Computed values

Crystal  Space group  Case  Method  Remark  Result  lab value
Zn2STe  R3m  +1.8% shear strain between [0001] and [1-100]  hybrid DFT (HSE06)  -  calculated direct band gap 1.240 eV; elastic strain energy 0.598 meV atom⁻¹; σ_shear 0.440 GPa  -
Ag₃CuTi₂  P-6m2, #187  +1.5% equibiaxial strain in (11-20)  EAM (force field)  -  lowest Γ-point phonon frequency excluding acoustic modes (imaginary reported as negative) -40.69 1/cm  -
Cd₄MgSe₅  I-4, #82  -  DFT (LDA)  -  average electron effective mass 0.07 m0  -
Ga₇P₆Sb  R3m, #160  at the lattice parameters of In₇P₆Sb  DFT (r2SCAN)  without LO-TO splitting  highest Γ-point phonon frequency 296 1/cm  -
CuLi₄NBrCl  Imm2, #44  -1% equibiaxial strain in (010)  WC  -  elastic strain energy 1.181 meV atom⁻¹; direction-averaged in-plane stress σip (positive for tension) -1.177 GPa  -
In4BP5  I-4m2  -  PET-MAD-S 1.6 (machine-learned potential)  -  c44 45.48 GPa; νH 0.292; hardness (Vickers, empirical estimate) 5.587 GPa; longitudinal sound velocity vl (polycrystalline) 5.221 km s⁻¹; isotropic aggregate VS 2.830 km s⁻¹; Debye temperature from elastic constants 333.2 K  -
Ga₂CoNb  P4/mmm, #123  at the lattice parameters of VCoGa₂  WC  -  electronic DOS in a window of about ±0.2 eV centered on the Fermi energy 0.497 states/eV per atom; average band velocity magnitude at EF 4.041 10⁵ m/s; spin polarisation in the vicinity of the Fermi level 21.18 %; maximum atom-resolved spin moment 0.237 μ_B  -
CdMgCs₂Br₆  Fm-3m, #225  -  DFT (r2SCAN)  -  formation enthalpy -1.8 eV per atom  -
InAg₂Ba₂  Immm, #71  -  PET-MAD-S 1.6 (machine-learned potential)  without LO-TO splitting  highest Γ-point phonon frequency 104 1/cm  -
Mg2CoSn  P63/mmc  +1% uniaxial strain along [11-20]  PBEsol+DMFT  -  largest screened d-shell local moment in the paramagnetic phase 0.218 μ_B; largest equal-time local magnetic moment of any d shell 1.321 μ_B; quasiparticle mass enhancement factor m*/mb 1.379  -
Cl  P21/c  -  r2SCAN+D3(BJ)  doubtful  lattice constant c 7.921 angstrom  -
Rh₄As₄SO₃  Cm, #8  -  hybrid DFT (HSE06)  -  calculated direct band gap 1.352 eV  -
strontium trisulfide  Aea2, #41  -  PET-OMat-S+D3(BJ) (machine-learned potential)  -  average volume per atom 24 Å3/atom  -
C49 TiSi2  Cmcm  +4.5% uniaxial strain along [001], other dimensions held  PET-OMat-S (machine-learned potential)  without LO-TO splitting  highest Γ-point phonon frequency 404 1/cm  -
InScSeTe2  R-3m  on the lattice of BiScSeTe2  hybrid DFT (HSE06)  -  calculated band gap Eg 0.8 eV  -
iron palladium  I4₁/amd, #141  -  DFT (PBEsol)  without LO-TO splitting  highest Γ-point phonon frequency 230 1/cm  -
Zr3Ga  Pmmn  -  PET-OMAD-S (machine-learned potential)  -  formation enthalpy -0.3 eV per atom  -
Fe3MoAl2  P3m1  -  hybrid DFT (HSE06)  -  total magnetic moment per atom 1.3 μ_B/atom  -
WNbVC₃  I4mm, #107  +1% [100] uniaxial strain  hybrid DFT (HSE06)  -  electronic DOS in a window of about ±0.2 eV centered on the Fermi energy 0.353 states/eV per atom; elastic strain energy 1.739 meV atom⁻¹; uniaxial stress (tension positive) 5.343 GPa  -
ilmenite cadmium metastannate  R-3, #148  -1.5% [11-20] uniaxial strain  DFT (r2SCAN)  -  strain averaged over the two transverse directions 0.571 %  -
Ir2Si3  P63/mmc  -  DFT (r2SCAN)  -  ρ 10.24 g/cm^3; average nearest-neighbor distance ⟨dNN⟩ 2.429 angstrom; unit-cell parameter a 3.779 angstrom; lattice constant c 12.29 angstrom; ⟨dNN⟩ (Ir site, 8-fold coordination) 2.508 angstrom  -
palladium  -  -1.6% [111] uniaxial strain  DFT (PBEsol)  -  phonon-limited basal-plane resistivity at 300 K 7.941 micro-ohm cm; c-axis electron-phonon resistivity at 300 K 7.322 micro-ohm cm; electron-phonon mass enhancement parameter λ 0.333; electronic mean free path at T = 300 K 7.781 nm  unstrained Pd (Fm-3m): resistivity 10.8 μΩ cm (293 K); unstrained Pd (fcc, Fm-3m): resistivity 10.8 μΩ cm (273 K)
Zn₂NiCu  P4/mmm, #123  -  DFT (r2SCAN)  -  average volume per atom 12 Å3/atom  -
MoHfS₂Te₂  P-3m1, #164  -  rVV10+SOC  doubtful  electronic DOS in a window of about ±0.2 eV centered on the Fermi energy 0.825 states/eV per atom; maximum atom-resolved spin moment 0.007 μ_B  -